Computed values

compound & symmetry & system & method & DOS within ~0.4 eV of E_F [states/eV per atom] \\
\hline
Mg17Tl6Al6 intermetallic & C2 & neutral vacancy on the thallium sublattice (next to 1 Al, 9 Mg and 2 Tl), 29-site supercell & vdW-DF & 0.364 \\